Calculated properties

HfTiSe2Te2, sheet by GGA-PBEsol (remark: doubtful) → electron work function 4.96 eV
PdTa₂S₅Se, freestanding sheet, +2% uniaxial strain along the shortest lattice vector by GGA-PBEsol (remark: doubtful) → electron work function 5.50 eV
TiSnTaSe₆, freestanding sheet by r²SCAN (remark: doubtful) → electron work function 5.55 eV
ReMoS4, sheet, +1.6% uniaxial strain in its plane, at right angles to a shortest lattice vector by GGA-PBE → electron work function 4.37 eV